Calculated properties

MoP (P-6m2), free-standing 1.13 nm thick (11-20) film, 7 atomic layers, with 5.6 F atoms/nm² adsorbed in an ordered layer on the top face; r2SCAN (remark: magnetic here, unlike the bulk, perhaps spuriously); height of F above the film's highest atom: 1.56 Å; shortest distance from adsorbed F to Mo: 1.88 Å